TiCuAl (No. 189)
functional: r²SCAN
hyperbolic bandwidth: 0.00 eV
avg. Im ε_inter for λ from 800 to 2500 nm: 33

Mg2Ir2P (P4/mbm)
functional: r²SCAN
dNN(Ir–P): 2.29 Å
dNN(Mg–Ir): 2.68 Å

CsMoO3(IO3) (Pna21)
functional: r²SCAN
dNN(Mo–O): 1.72 Å
dNN(I–O): 1.81 Å
dNN(Cs–O): 3.03 Å

Ba3NiTa2O9 (No. 164)
functional: r2SCAN+U
average atomic basin volume of barium from Bader analysis: 21.2 Å³
average atomic basin volume of nickel from Bader analysis: 9.0 Å³
average atomic basin volume of tantalum from Bader analysis: 8.9 Å³
average atomic basin volume of oxygen from Bader analysis: 12.6 Å³

K2PdO2 (No. 71)
functional: r²SCAN
shear modulus: 20.6 GPa
E: 55.9 GPa
Poisson's ratio σ: 0.35
D_calc: 4.47 g/cm3
modulus of hydrostatic compression: 59.8 GPa
universal elastic anisotropy (AU): 15
lab value: density = 4.44 g/cm³ (X-ray density, X-ray diffraction)

Cu8Ge (I4/mmm)
functional: r²SCAN
3d-projected local density of states at the Fermi level per eV per copper atom: 0.098
4s-projected local density of states at the Fermi level per eV per germanium atom: 0.074
4p-projected local density of states at the Fermi level per eV per germanium atom: 0.49

CoPd4Pt (No. 12)
functional: r²SCAN
ρλ product along the least favorable axis: 10.1 ×10⁻¹⁶ Ω m²
spin polarization of the current: 21 %

AgCuSbO4 (No. 74)
functional: r2SCAN with spin–orbit coupling
orbital magnetic moment of silver with spins along the b axis: 0.006 Bohr magnetons
orbital magnetic moment of copper with spins along the b axis: 0.025 Bohr magnetons
mL(Ag) with spins along the a direction: 0.006 Bohr magnetons
mL(Cu) with spins along the a direction: 0.036 Bohr magnetons

Ti2NbSe6 (No. 12)
functional: r2SCAN+rVV10
dNN(Ti–Se): 2.54 Å
dNN(Nb–Se): 2.58 Å

Ca7Mg (No. 225)
functional: r²SCAN
absorption cross section per particle volume (C_abs/V) for a small sphere immersed in water, 400 to 700 nm: 77 μm²/μm³
absorption cross section per particle volume (C_abs/V) for a small sphere immersed in water, 700 to 1350 nm: 5.2 μm²/μm³

C18H16CdN14O2 (No. 2)
functional: r2SCAN+rVV10
conduction-band effective mass at 13° from [011]: 1.4 m_e
me* at 8° from a: 10 m_e
conduction-band effective mass at 15° from [01−1]: 50 m_e

Ta2Co3Zn2 (No. 166)
functional: r²SCAN
density of states at the Fermi level: 0.36 per eV per atom

ScAgGaSn (No. 47)
functional: r²SCAN
interband imaginary permittivity ε″ at 3 eV: 12
interband imaginary permittivity ε″ at 5 eV: 8.2

Mg8PdZn2 (No. 12)
functional: r²SCAN
plasma frequency ωp: 5.99 eV
rms Fermi velocity ⟨v_F²⟩^(1/2): 9.77 ×10⁵ m/s
product of electrical resistivity ρ and carrier mean free path λ: 14.1 ×10⁻¹⁶ Ω m²
minimum unscreened plasma frequency: 5.61 eV
highest plasma frequency ωp in any direction: 6.41 eV
ρλ product along the best axis: 12.1 ×10⁻¹⁶ Ω m²

Ti3TaIn2 (No. 123)
functional: r²SCAN
plasma frequency ωp: 2.77 eV
rms Fermi velocity ⟨v_F²⟩^(1/2): 3.79 ×10⁵ m/s
product of electrical resistivity ρ and carrier mean free path λ: 26.0 ×10⁻¹⁶ Ω m²
minimum unscreened plasma frequency: 0.89 eV
highest plasma frequency ωp in any direction: 3.33 eV
ρλ product along the best axis: 18.2 ×10⁻¹⁶ Ω m²

Y2CoAs (No. 38)
functional: r²SCAN
electric field gradient (EFG) Vzz at cobalt nuclei: -4.37 ×10²¹ V/m²
EFG asymmetry (Co): 0.68
size of the Co NMR quadrupolar coupling CQ: 44.4 MHz
Co NQR frequency ν_NQR (highest line): 9.05 MHz
electric field gradient (EFG) Vzz at arsenic nuclei: -5.94 ×10²¹ V/m²
EFG asymmetry (As): 0.19

Rh2Bi3 (P63/mmc)
functional: r²SCAN
ρλ product along the least favorable axis: 17.2 ×10⁻¹⁶ Ω m²

Fe2SbCl8 (No. 12)
functional: r2SCAN+U+rVV10
average atomic basin volume of iron from Bader analysis: 12.5 Å³
average atomic basin volume of antimony from Bader analysis: 17.8 Å³
average atomic basin volume of chlorine from Bader analysis: 31.3 Å³

Ag2TeSe4 (No. 55)
functional: r2SCAN+rVV10
lightness (L*): 74
CIELAB a*: 1
b* (CIELAB color): 3
chroma in the CIE L*a*b* colour space: 4

BaSnB12 (Fm-3m)
functional: r²SCAN
electron effective mass mn* (density of states): 0.66 m_e
CB effective density of states at 300 K: 1.3e+19 cm⁻³
ΔE to next CB: 1.34 eV
effective hole mass: 0.33 m_e
valence-band density-of-states effective mass: 1.2 m_e
VB effective density of states at 300 K: 3.4e+19 cm⁻³

CsErSnI6 (No. 149)
functional: r2SCAN+rVV10
number of electrons in occupied 5p states per I atom: 5.4
band center ε_5p − E_VBM of occupied I states: -1.79 eV

FeP4O11 (No. 14)
functional: r2SCAN+U
net magnetization: 0.0 Bohr magnetons per atom

BaMgTe2O7 (No. 40)
functional: r²SCAN
hole eff. mass (a direction): 0.92 m_e
hole effective mass along [010]: 5.6 m_e
hole effective mass along c: 24 m_e

Mg2GaSn3 (P4/mmm)
functional: r²SCAN
real part of the dielectric function at 633 nm: -30
imaginary part of the dielectric function at 633 nm: 23